{"compound": "hexagonal Ga2SeS", "space_group": "P-6m2, no. 187", "system": "Ge_Ga center (next to 1 Ga and 3 S), sublattice concentration 1/16", "method": "PBE+D3(BJ)", "lattice constant a [Å]": 3.713, "lattice constant c [Å]": 15.64, "mean distance from the doped site to its 4 nearest neighbours [Å]": 2.474, "change in volume per atom [%]": 0.696}
{"compound": "orthorhombic Ga3In3P2As4", "space_group": "C222, no. 21", "method": "PBE", "lattice constant a [Å]": 5.870, "lattice constant b [Å]": 17.64, "lattice constant c [Å]": 5.923, "density [g/cm³]": 4.956, "mean distance to the nearest neighbour [Å]": 2.509, "mean distance from Ga to its 4 nearest neighbours [Å]": 2.485}
{"compound": "trigonal Ga2In2SSe3", "space_group": "P3m1, no. 156", "system": "Pd_In center (next to 1 Ga and 3 Se), sublattice concentration 1/8", "method": "PBE+D3(BJ)", "lattice constant a [Å]": 3.849, "lattice constant c [Å]": 15.89, "mean distance from the doped site to its 4 nearest neighbours [Å]": 2.474, "change in volume per atom [%]": -2.111}
{"compound": "orthorhombic In4PAs2Sb", "space_group": "Pmm2, no. 25", "method": "PBE", "lattice constant a [Å]": 4.409, "lattice constant b [Å]": 8.852, "lattice constant c [Å]": 6.224}
{"compound": "trigonal Al2Nb3TiC2", "space_group": "P3m1, no. 156", "system": "N_C center (next to 6 Nb), sublattice concentration 1/8", "method": "r²SCAN", "lattice constant a [Å]": 3.079, "lattice constant c [Å]": 13.93, "mean distance from the doped site to its 6 nearest neighbours [Å]": 2.173, "change in volume per atom [%]": -0.360}
{"compound": "trigonal ZnMg3Si2O8", "space_group": "P-3m1, no. 164", "method": "PBEsol", "lattice constant a [Å]": 5.935, "lattice constant c [Å]": 4.798, "density [g/cm³]": 3.659, "mean distance to the nearest neighbour [Å]": 1.774, "mean distance from Si to its 4 nearest neighbours [Å]": 1.657}
{"compound": "Ga2PAs", "space_group": "P3m1", "system": "S substituting for P, 25% S", "method": "PBEsol", "lattice constant a [Å]": 3.947, "lattice constant c [Å]": 6.397, "mean distance from the doped site to its 4 nearest neighbours [Å]": 2.461, "change in volume per atom [%]": 1.202}
{"compound": "A15 SnTa3", "system": "Ti_Ta center, sublattice concentration 1/24", "method": "PBE", "lattice constant a [Å]": 5.318, "mean distance from the doped site to its 14 nearest neighbours [Å]": 3.094, "change in volume per atom [%]": -0.165}
{"compound": "tetragonal Zn3Mn", "space_group": "P4/mmm, no. 123", "method": "PBE", "lattice constant a [Å]": 3.896, "lattice constant c [Å]": 3.671}
{"compound": "cubic W2RbO6", "space_group": "Fm-3m, no. 225", "method": "PBEsol", "lattice constant a [Å]": 7.762}
{"compound": "Mg3H4O5", "space_group": "P-3m1", "method": "PBE+D3(BJ)", "lattice constant a [Å]": 3.090, "lattice constant c [Å]": 11.88}
{"compound": "rhombohedral Al5P4As", "space_group": "R3m, no. 160", "method": "PBE", "lattice constant a [Å]": 3.924, "lattice constant c [Å]": 48.07}